First-principles data

Al3GaO6 (R3), at 8 GPa by GGA-PBEsol => lattice parameter a 4.785 Å, c lattice constant 12.97 Å, density 4.780 g/cc, mean NN distance 1.853 Å, min. O–1NN distance 1.847 Å, maximum distance from O to its first-shell neighbors 2.074 Å
monoclinic ScCu<sub>3</sub>In<sub>2</sub>O<sub>6</sub> (scandium copper indium oxide) (#12), -1.5% uniaxial strain along [100] by GGA-PBE => lattice parameter a 11.60 Å, unit-cell edge length b 3.335 Å, c lattice constant 9.736 Å, density 5.596 g/cc, mean NN distance 1.924 Å, min. Cu–1NN distance 1.834 Å
trigonal AgSbOTe (#156), at 2 GPa by PBE+D3(BJ) => lattice parameter a 3.402 Å, c lattice constant 24.29 Å, density 7.637 g/cc, mean NN distance 2.441 Å, min. Ag–1NN distance 2.315 Å, maximum distance from Ag to its first-shell neighbors 2.919 Å
MnNbP2 (P-3m1), at 3 GPa by GGA-PBE => lattice parameter a 3.290 Å, c lattice constant 6.058 Å, density 6.135 g/cc, mean NN distance 2.383 Å, min. Mn–1NN distance 2.332 Å, maximum distance from Mn to its first-shell neighbors 2.332 Å